Relaxed structures from a DFT study of an ordered monolayer of the phosphonic acid C12H27O3P (R-PO(OH)2 → RPO3H* + ½ H2, R = dodecyl) on bare TiC(100)

They can include metastable forms, forms that only their symmetry keeps from distorting, and reference structures, such as a clean host or a free molecule. Many lattices were held, and may come from another functional. Learned potentials proposed many of the starting structures, and made any amorphous part.

A slab (52 C, 52 H, 6 O, 2 P and 28 Ti atoms), relaxed in rev-vdW-DF2 with the first 28 atoms held:
140
Lattice="-5.9315 7.6262 0 -5.9315 -3.3894 0 0 0 42" pbc="T T F"
Ti -6.355 -1.271 1
C -4.237 -0.847 1
Ti -2.118 -0.424 1
C 0 0 1
C -6.779 0.847 1
Ti -4.66 1.271 1
C -2.542 1.695 1
C -9.321 2.542 1
Ti -7.202 2.966 1
C -5.084 3.389 1
Ti -2.966 3.813 1
Ti -9.745 4.66 1
C -7.626 5.084 1
Ti -5.508 5.508 1
C -6.355 -1.271 3.16
Ti -4.237 -0.847 3.16
C -2.118 -0.424 3.16
Ti 0 0 3.16
Ti -6.779 0.847 3.16
C -4.66 1.271 3.16
Ti -2.542 1.695 3.16
Ti -9.321 2.542 3.16
C -7.203 2.966 3.16
Ti -5.084 3.389 3.16
C -2.966 3.813 3.16
C -9.745 4.661 3.16
Ti -7.626 5.084 3.16
C -5.508 5.508 3.16
Ti -6.379 -1.271 5.334
C -4.237 -0.84 5.302
Ti -2.11 -0.404 5.312
Ti -8.874 0.42 5.336
C -6.788 0.845 5.308
Ti -4.661 1.273 5.314
C -2.534 1.697 5.307
C -9.322 2.547 5.312
Ti -7.209 2.943 5.313
C -5.083 3.381 5.305
Ti -9.755 4.639 5.313
C -7.626 5.084 5.299
Ti -5.499 5.53 5.312
C -5.931 7.623 5.309
C -6.308 -1.284 7.447
Ti -4.232 -0.853 7.365
Ti -5.095 3.4 7.379
Ti -7.621 5.083 7.366
C -5.527 5.473 7.446
C -2.13 -0.444 7.484
C -4.66 1.27 7.474
Ti -9.32 2.53 7.532
C -7.192 2.982 7.482
C -3.009 3.831 7.463
C -9.718 4.698 7.469
Ti -0.007 0.009 7.56
Ti -6.749 0.846 7.593
Ti -2.569 1.689 7.589
O -6.874 0.61 9.587
O -2.396 1.863 9.567
O -9.544 2.666 9.62
O -11.69 4.095 9.601
H -9.25 5.446 9.917
P -7.798 -0.333 10.379
H -9.205 1.339 10.41
P -10.434 3.687 10.365
O -9.557 4.99 10.737
O -3.074 3.899 10.965
H -6.774 5.488 11.282
H -5.401 4.368 11.369
H -5.896 -1.137 11.502
H -1.597 0.359 11.618
C -6.939 -0.968 11.824
C -5.89 5.212 11.884
C -10.85 3.011 11.971
H -3.743 1.488 12.278
C -1.594 1.131 12.407
H -7.689 3.297 12.425
H -9.906 2.707 12.456
H -6.929 -0.153 12.568
H -11.279 3.827 12.573
H -3.415 -0.893 12.895
C -2.985 1.22 13.038
H -0.902 0.784 13.195
H -6.253 2.606 13.192
C -7.022 3.397 13.302
C -6.343 4.769 13.278
C -3.332 -0.123 13.687
H -7.037 5.528 13.685
H -3.001 2.025 13.798
H -5.46 0.198 13.945
H -8.865 1.409 13.892
H -5.473 4.752 13.962
H -4.892 -2.265 14.277
H -2.481 -0.436 14.324
C -4.595 -0.141 14.543
C -7.823 3.188 14.589
H -8.674 3.898 14.591
C -8.354 1.769 14.806
H -7.503 1.078 14.967
C -4.87 -1.535 15.111
H -7.022 -1.366 15.273
H -4.497 0.584 15.372
H -4.42 3.282 15.377
H -7.197 3.471 15.459
H -4.016 -1.841 15.746
H -6.422 7.232 15.659
H -10.164 2.376 15.818
C -6.164 -1.648 15.914
C -9.312 1.69 15.996
C -3.918 3.677 16.283
C -0.466 0.342 16.487
H -3.073 2.991 16.484
H -6.149 -0.911 16.74
H -2.613 0.516 16.668
H -5.955 1.856 16.841
H -8.801 2.076 16.9
H -11.466 4.293 17.119
H -7.934 5.72 17.052
C -1.753 0.229 17.303
H -5.734 4.335 17.254
C -4.896 3.64 17.458
C -5.453 2.246 17.748
C -7.928 6.46 17.878
H -4.146 -0.99 18
H -4.616 1.552 17.956
H -1.727 0.966 18.13
H -7.522 0.42 18.312
H -4.392 4.031 18.364
H -9.491 4.196 18.423
H -7.081 6.176 18.533
C -3.307 -1.277 18.66
H -7.271 2.912 18.704
C -6.439 2.216 18.917
C -6.997 0.82 19.196
C -9.486 4.952 19.227
H -6.189 0.113 19.448
H -3.302 -0.536 19.482
H -10.454 4.89 19.75
H -5.94 2.606 19.823
H -8.697 4.668 19.943
H -7.713 0.827 20.033
